InGaCdO₄ in R3m, no. 160
functional: MACE-MPA-0 (machine-learned potential)
average volume per atom: 13.3 A^3/atom

AuAlSe₂ in Pmn2₁, no. 31, +2.4% [100] uniaxial strain
functional: r2SCAN+D3(BJ)
remark: doubtful: the k-points may have missed a band edge, or a crossing of bands
electron effective mass m*: 0.48 mₑ

HfZrGeSiO₈ in I4̄, no. 82, +0.8% equibiaxial strain in (001)
functional: DFT (PBE)
strain energy: 1.858 meV per atom
average in-plane stress (tensile positive): 3.537 GPa

ScInGaN₃ in P3m1, no. 156
functional: WC
calculated band gap: 1.55 eV